First-principles data

gaseous CH2=CMeCOOMe⁻, doublet, anion of: methyl methacrylate / ωB97X-D3(BJ) (remark: the ion is at best metastable) / highest Hirshfeld spin population on one C atom that bears no H: 0.18 / Hirshfeld spin population on the CH2 group: 0.48